Simulation summary

- NbTiN2 (P4/mmm): PBEsol elastic Debye temperature 765.6 K
- TaP (I4_1md): optB88-vdW elastic Debye temperature 427.2 K